Mn (manganese) (I4/mmm, tetragonal)
functional: DFT (r2SCAN)
average Bader volume of Mn: 14.9 Å^3

Li4Sr3Ge2N6 (C2/m)
functional: DFT (r2SCAN)
average Bader volume of Li: 3.1 Å^3
average Bader volume of Sr: 17.3 Å^3
average Bader volume of Ge: 9.7 Å^3
average Bader volume of N: 18.3 Å^3

CaAgZnGe2 (I-4m2, tetragonal)
functional: DFT (r2SCAN)
average Bader volume of Ca: 14.5 Å^3
average Bader volume of Ag: 21.1 Å^3
average Bader volume of Zn: 16.2 Å^3
average Bader volume of Ge: 23.5 Å^3

RhTi3Te6 (R-3, rhombohedral)
functional: DFT (r2SCAN)
average Bader volume of Rh: 17.8 Å^3
average Bader volume of Ti: 11.1 Å^3
average Bader volume of Te: 32.2 Å^3

Rb2BiInTe4 (I-42m)
functional: r²SCAN+rVV10
average Bader volume of Rb: 27.8 Å^3
average Bader volume of Bi: 31.1 Å^3
average Bader volume of In: 23.4 Å^3
average Bader volume of Te: 46.9 Å^3

Nb2Pd (P4/nmm, tetragonal)
functional: DFT (r2SCAN)
average Bader volume of Nb: 16.6 Å^3
average Bader volume of Pd: 17.9 Å^3

C16H16N2 (P2_1/c, monoclinic)
functional: r²SCAN+rVV10
average Bader volume of C: 10.8 Å^3
average Bader volume of H: 6.7 Å^3
average Bader volume of N: 14.6 Å^3

Sc4Pt2Au (R-3m, rhombohedral)
functional: DFT (r2SCAN)
average Bader volume of Sc: 11.6 Å^3
average Bader volume of Pt: 34.1 Å^3
average Bader volume of Au: 25.3 Å^3

La6Co2Ge (Immm, orthorhombic)
functional: DFT (r2SCAN)
average Bader volume of La: 28.4 Å^3
average Bader volume of Co: 22.7 Å^3
average Bader volume of Ge: 35.4 Å^3

Sc4Pt3Al16 (P4/mmm)
functional: DFT (r2SCAN)
average Bader volume of Sc: 12.1 Å^3
average Bader volume of Pt: 38.0 Å^3
average Bader volume of Al: 14.7 Å^3

Ni2Pd6Zn (Fmmm)
functional: DFT (r2SCAN)
average Bader volume of Ni: 10.8 Å^3
average Bader volume of Pd: 15.4 Å^3
average Bader volume of Zn: 10.4 Å^3

La4Ir2Ge (I-42d, tetragonal)
functional: DFT (r2SCAN)
average Bader volume of La: 23.2 Å^3
average Bader volume of Ir: 32.5 Å^3
average Bader volume of Ge: 32.8 Å^3

Ag12Te6Se (R-3, rhombohedral)
functional: DFT (r2SCAN)
average Bader volume of Ag: 19.8 Å^3
average Bader volume of Te: 31.1 Å^3
average Bader volume of Se: 25.0 Å^3

Ti10MnSb5 (I422, tetragonal)
functional: DFT (r2SCAN)
average Bader volume of Ti: 12.9 Å^3
average Bader volume of Mn: 18.9 Å^3
average Bader volume of Sb: 28.4 Å^3

Zr4Cu2S (C2/m, monoclinic)
functional: DFT (r2SCAN)
average Bader volume of Zr: 17.3 Å^3
average Bader volume of Cu: 21.1 Å^3
average Bader volume of S: 20.6 Å^3

LaNiCuSn2 (P4/nmm, tetragonal)
functional: DFT (r2SCAN)
average Bader volume of La: 23.1 Å^3
average Bader volume of Ni: 16.4 Å^3
average Bader volume of Cu: 17.3 Å^3
average Bader volume of Sn: 24.1 Å^3